Calculated properties

crystal & space group & functional & remark & result \\
\hline
manganese bromide & #12 & r2SCAN+rVV10 & doubtful & electron effective mass 1.66 electron masses \\
AsS$_2$ & #164 & vdW-DF3-opt2 & - & formation energy -0.10 eV per atom \\